Computed values

At the HSE06 level, Ca on Ga's site in zinc-blende GaAs in F-43m shows a distance from the Ca atom to its nearest neighbour, As (charge +1) of 2.78 Å, a displacement of the Ca atom from the lattice site (charge +1) of 1.10 Å, a distance from the Ca atom to its nearest neighbour, As (charge 0) of 2.69 Å, a displacement of the Ca atom from the lattice site (charge 0) of 0.77 Å, a distance from the Ca atom to its nearest neighbour, As (charge -1) of 2.66 Å and a displacement of the Ca atom from the lattice site (charge -1) of 0.30 Å.